Computed values

r²SCAN+rVV10 run on α-cristobalite SiO₂(101) with 4.9 single Si-OH groups per nm², reaction O-H* + SiMe3Cl + pyridine → O-SiMe3* + pyridine·HCl (first ligand exchange), 1.63 nm² slab cell finished: Si–O distance for the bond formed in the reaction, in the product = 1.66 Å